formula & case & theory & E$_{vac}$ − E$_{F}$ [eV] \\
\hline
Ta$_{3}$Mo intermetallic & (100)-oriented film, about 9 Å thick ({110} on the underlying cubic axes), with V for the outermost Mo & HISS & 5.05 \\